Calculated properties

| Formula | Symmetry | Functional | Result |
|---|---|---|---|
| tetragonal CaAu₃Ge | I4mm | r2SCAN | states at the Fermi level 0.36 per eV per atom |
| tetragonal Sc₃Cu₂ | P4/mbm | r2SCAN | states at the Fermi level per eV per atom of its element (Sc 3d) 1.18; states at the Fermi level per eV per atom of its element (Cu 3d) 0.078 |
| CaLaIn2 | Fm-3m | r2SCAN | reflectance (450 nm) 66 %; reflectance (550 nm) 69 %; reflectance (633 nm) 62 %; reflectance (650 nm) 61 % |
| monoclinic Y₂IrAl | P2₁/m | r2SCAN | field gradient Vzz (Al) -1.19 ×10²¹ V/m²; field gradient's asymmetry (Al) 0.70; quadrupole coupling size (Al) 4.22 MHz; highest NQR line (Al) 1.17 MHz |
| Mn3Au11 | C2/m | r2SCAN | largest spin moment within a sphere 4.31 μB |
| monoclinic chromium antimonate (CrSbO₄) | P2₁/c | r2SCAN+U | mean Bader charge (Cr) 1.94 e; mean Bader charge (Sb) 3.11 e; mean Bader charge (O) -1.26 e |
| triclinic Rb₂SnTe₂S | P1̄ | HSE06 | calculated least direct gap 2.53 eV; calculated band gap with spin-orbit coupling 2.25 eV; calculated least direct gap with spin-orbit coupling 2.37 eV |
| orthorhombic ScPd₆Al₅ | Cmmm | r2SCAN | permittivity at 633 nm (ε1) -3.3; permittivity at 633 nm (ε2) 11 |
| monoclinic Rb₂ReI₄Br₂ | C2/m | HSE06 | calculated band gap 2.3 eV |
| AcBiCr2O6 | R3 | r2SCAN+U shifted to the HSE06 gap | refractive index at long wavelengths 2.34; electronic permittivity 5.46; refractive index at 589 nm 2.42; birefringence at long wavelengths 0.044; birefringence at 589 nm 0.052; Abbe number 23 |
| orthorhombic LiPrHf₂N₄ | Cmcm | r2SCAN | quadrupole coupling size (Hf) 824 MHz; highest NQR line (Hf) 164 MHz |
| Sc3Zn2Si3 | Cmcm | r2SCAN | interband ε2 (3 eV) 15; interband ε2 (5 eV) 11 |